r2SCAN meta-GGA run on Sc3Ni4Ge4 (space group Immm) finished: R at λ = 450 nm = 49 %, R at λ = 550 nm = 51 %, R at λ = 633 nm = 50 %, R at λ = 650 nm = 50 %
r²SCAN+rVV10 run on Ta2Se3S6 (space group P-1) finished: energy separation ΔE to the next valence band = 0.24 eV
r2SCAN meta-GGA run on ordered Ba0.5Sr2.5Ga2 (space group C2/m) finished: modulus of rigidity (G) = 12.1 GPa, E-modulus = 30.9 GPa, lateral contraction ratio ν = 0.28, volumetric mass density = 3.94 g/cm3, incompressibility K = 23.7 GPa, universal anisotropy index (5G_V/GR + KV/KR − 6) = 0.48
r2SCAN meta-GGA run on La5Ag4In (space group P4/mmm) finished: L* (CIELAB colour) = 78, a* = -2, CIE 1976 b* coordinate = 4, C* (CIELAB color) = 5
r2SCAN meta-GGA run on ScCoRh2Ga4 (space group R-3m) finished: scandium 3d occupation number per atom = 1.9, EF-referenced center of mass of the occupied Sc 3d partial DOS = -1.80 eV, cobalt 3d occupation number per atom = 7.9, EF-referenced center of mass of the occupied Co 3d partial DOS = -1.99 eV, rhodium 4d occupation number per atom = 8.4, EF-referenced center of mass of the occupied Rh 4d partial DOS = -2.86 eV
r²SCAN+U run on Cs2InCrF6 (space group Fm-3m) finished: Néel temperature = 1.3 K, mean-field ordering temperature = 2.0 K, Weiss constant θ = -4.8 K, width of the magnon spectrum = 0.59 meV
r2SCAN meta-GGA run on Ti2ZnGa (space group Fm-3m) finished: Ti local moment = 0.34 μB
r²SCAN+rVV10 run on C18H14O2S2 (space group P-1) finished: S quadrupolar coupling magnitude = 27.0 MHz, highest S NQR frequency = 14.5 MHz
r²SCAN+U run on CeAm2O4 (space group Pbam) finished: Ce 5d partial density of states at the Fermi level per eV per Ce atom = 0.031, Ce 4f partial density of states at the Fermi level per eV per Ce atom = 3.00, Am 6d partial density of states at the Fermi level per eV per Am atom = 0.047, Am 5f partial density of states at the Fermi level per eV per Am atom = 2.20, O 2p partial density of states at the Fermi level per eV per O atom = 0.082
HSE06 hybrid DFT run on Rb3Sm2ErS6 (space group C2/m) (remark: 4f levels left out) finished: calculated electronic band gap = 3.16 eV
r2SCAN meta-GGA run on ScNbCoRu (space group F-43m) finished: unscreened plasma energy of the conduction electrons = 3.29 eV, lowest bulk plasmon energy = 13.90 eV, solar absorptivity of the opaque material = 44 %, fraction of daylight transmitted by a 10-nm-thick film = 15 %, mean imaginary dielectric constant ε₂ due to interband transitions at wavelengths of 800 to 2500 nm = 34
r2SCAN meta-GGA run on Ge2As2O7 (space group P-1) finished: electron effective mass m* = 1.60 m₀
r²SCAN+U+rVV10 run on CsMgVCl6 (space group C2) finished: cesium 5p occupation number per atom = 6.0, centroid of the occupied Cs 5p PDOS (E_VBM = 0) = -6.81 eV, vanadium 3d occupation number per atom = 3.4, centroid of the occupied V 3d PDOS (E_VBM = 0) = -1.78 eV, chlorine 3p occupation number per atom = 5.6, centroid of the occupied Cl 3p PDOS (E_VBM = 0) = -2.29 eV
r²SCAN+rVV10 run on FrCmS2 (space group R-3m) finished: electron effective mass m* = 0.51 m₀
r2SCAN meta-GGA run on Ac4Re6O19 (space group I23) finished: formation energy from the elements = -2.49 eV per atom
HSE06 hybrid DFT run on CsNpTeSe (space group R3m) finished: calculated electronic band gap = 1.81 eV
r2SCAN meta-GGA run on Ti4N5 (space group I4/m) finished: imaginary dielectric function ε2 (interband only) at 3 eV = 10, imaginary dielectric function ε2 (interband only) at 5 eV = 9.3
r²SCAN+rVV10 run on RbNbOCl4 (space group C2) finished: formation energy from the elements = -2.12 eV per atom
r²SCAN+rVV10 run on Ag2SiTe3 (space group P21/c) finished: elastic constant C46 = 1.3 GPa
r²SCAN shifted to the HSE06 gap run on Ra2Cu(OH)6 (space group P21/c) finished: n (λ = 589 nm, E at 9° to a) = 1.70, refractive index at 589 nm for light polarized along b = 1.71, principal refractive index at 589 nm (axis nearly normal to the ab plane) = 1.73
r2SCAN meta-GGA run on α-cadmium sulfate (space group Pmn21) finished: band gap pressure coefficient = 53.8 meV/GPa, calculated change in band gap per unit volumetric strain = -3.41 eV, calculated aV (lowest direct gap) = -5.95 eV, incompressibility K = 63.3 GPa
r2SCAN meta-GGA run on LaNiAs (space group P-6m2) finished: imaginary dielectric function ε2 (interband only) at 3 eV = 9.4, imaginary dielectric function ε2 (interband only) at 5 eV = 8.0
r2SCAN meta-GGA run on SrMg9Ag2 (space group I41/amd) finished: formation energy from the elements = -0.12 eV per atom
r2SCAN meta-GGA run on Zr3CoB7 (space group Cmcm) finished: σ_abs/V for a small spherical nanoparticle in water at λ = 400–700 nm = 13 μm²/μm³, σ_abs/V for a small spherical nanoparticle in water at λ = 700–1350 nm = 5.6 μm²/μm³